Simulation summary

1. tetragonal Bi2CoHf4 in I4/mcm, no. 140: DFT-r2SCAN net magnetic moment μ 0.00 μB per atom
2. CaPd3Au2 in P6/mmm: DFT-r2SCAN net magnetic moment μ 0.00 μB per atom
3. monoclinic rhodium diarsenide (RhAs2) in P21/c, no. 14: r2SCANh net magnetic moment μ 0.00 μB per atom
4. tetragonal Al8GaAg2LuS16 in I-4m2, no. 119: DFT-HSE06 net magnetic moment μ 0.00 μB per atom
5. monoclinic Ru4U2Dy3 in C2/m, no. 12: DFT-r2SCAN (remark: 4f moments left out) net magnetic moment μ 0.00 μB per atom
6. orthorhombic Ta3GeN in Cmcm, no. 63: DFT-r2SCAN net magnetic moment μ 0.00 μB per atom
7. orthorhombic V4CaO10 in Pmm2, no. 25: r2SCAN+U net magnetic moment μ 0.00 μB per atom
8. triclinic Zr6CrY17O36 in P1, no. 1: DFT-r2SCAN (remark: the magnetic order is undecided) net magnetic moment μ 0.05 μB per atom
9. tetragonal WSc2O6 in P42/mnm, no. 136: DFT-r2SCAN net magnetic moment μ 0.00 μB per atom
10. triclinic CuGe12Si16P3 in P1, no. 1: DFT-r2SCAN net magnetic moment μ 0.00 μB per atom
11. orthorhombic PtNb5 in Cmmm, no. 65: DFT-r2SCAN net magnetic moment μ 0.00 μB per atom
12. hexagonal Cr3Sr5O12F in P63, no. 173: r2SCAN+U (remark: the magnetic order is undecided) net magnetic moment μ 0.14 μB per atom
13. tetragonal Cu6BaAs2 in P4/mmm, no. 123: DFT-r2SCAN net magnetic moment μ 0.00 μB per atom
14. Ti5GeSb2 in I4/mcm: DFT-r2SCAN net magnetic moment μ 0.00 μB per atom
15. RbBi3O4I2 in Amm2: DFT-r2SCAN net magnetic moment μ 0.00 μB per atom
16. In2SnSe in I-42d: r2SCAN+rVV10 net magnetic moment μ 0.00 μB per atom
17. hexagonal SnPtU in P-62m, no. 189: DFT-r2SCAN net magnetic moment μ 0.00 μB per atom
18. Li3MnO3 in P42/mnm: DFT-r2SCAN net magnetic moment μ 0.00 μB per atom
19. Nd4AsTe3 in Cmmm: r2SCAN+rVV10 (remark: 4f moments left out) net magnetic moment μ 0.00 μB per atom
20. Ti8GeSi7 in P-1: DFT-r2SCAN net magnetic moment μ 0.00 μB per atom
21. orthorhombic yttrium orthoferrite: r2SCAN+U net magnetic moment μ 0.00 μB per atom
22. L-Mg2NF: DFT-HSE06 net magnetic moment μ 0.00 μB per atom
23. tetragonal ZnCdGe2As4 in I-4, no. 82: r2SCAN+rVV10 net magnetic moment μ 0.00 μB per atom
24. rhombohedral Pd13Cu3S7 in R3m, no. 160: DFT-r2SCAN net magnetic moment μ 0.00 μB per atom
25. orthorhombic Ho2GeSi in Amm2, no. 38: DFT-r2SCAN (remark: 4f moments left out) net magnetic moment μ 0.00 μB per atom
26. cubic Zr3Mg3N in Fd-3m, no. 227: r2SCAN+rVV10 (remark: the magnetic order is undecided) net magnetic moment μ 0.14 μB per atom
27. orthorhombic InZnAsTe in Pca21, no. 29: DFT-r2SCAN net magnetic moment μ 0.00 μB per atom
28. hexagonal CoFe3Nb2 in P63/mmc, no. 194: DFT-r2SCAN net magnetic moment μ 1.48 μB per atom
29. tetradymite Bi2Te2S in R-3m, no. 166: DFT-r2SCAN net magnetic moment μ 0.00 μB per atom
30. monoclinic Re2OsCsSe4Cl3 in Cc, no. 9: r2SCAN+rVV10 net magnetic moment μ 0.00 μB per atom
31. monoclinic zirconium trisulfide (ZrS3) in P21/m, no. 11: HSE06+D3 net magnetic moment μ 0.00 μB per atom
32. monoclinic MnSr2Cl6 in P21/c, no. 14: r2SCAN+U (remark: the magnetic order is undecided) net magnetic moment μ 0.00 μB per atom